First-principles data

| Formula | Symmetry | Case | Functional | Remark | Result |
|---|---|---|---|---|---|
| gas-phase dissociation CoCp(CO)(OH2) → Co(CO)(OH2) + Cp | - | - | B2GP-PLYP-D3(BJ)//ωB97X-D3(BJ) | not checked against measurements; a ground state's spin is unsure; spin-contaminated; an electronic state is unsure | BDE at 0 K 3.09 eV |
| m-ZrO$_2$ | - | substitutional Au impurity at the Zr site, net magnetization 0 μB (q = +1), 1 μB (q = 0) | r2SCAN | one charge is never the lowest (negative U); from an extrapolated curve; such values missed their lab check | Franck–Condon energy E$_{FC}$ in final charge state +1, from the ground-state geometry of initial charge state 0 4.65 eV |
| zinc-blende GaAs | F-43m | Ta on Ga's site, charge 0, spin 1, about Td symmetry, nucleus: Ga with 4 As at 2.45 to 2.46 Å, 4.04 Å from the atom with the most spin, mean of 12 alike | HSE06 | the isotropic part lacks core polarization | principal value of A(⁶⁹Ga) closest to zero 74.0 MHz; middle principal value of A(⁶⁹Ga) by magnitude 74.2 MHz; largest-magnitude principal value of the ⁶⁹Ga hyperfine tensor 81.1 MHz |
| 3C-SiC | - | pair made of a substitutional N impurity at the C site and a substitutional B impurity at the C site, 3C polytype, charge +1, spin 1/2, about Cs symmetry, nucleus: Si with 2 C at 1.87 Å, 1 B at 1.91 Å and 1 N at 1.92 Å, 1.91 Å from the atom with the most spin | HSE06 | the isotropic part lacks core polarization | ²⁹Si HFC A$_{xx}$ (principal value of smallest magnitude) 24.1 MHz; ²⁹Si A-tensor principal component of second-largest magnitude 24.5 MHz; silicon-29 hyperfine interaction along the principal axis of strongest coupling 25.5 MHz |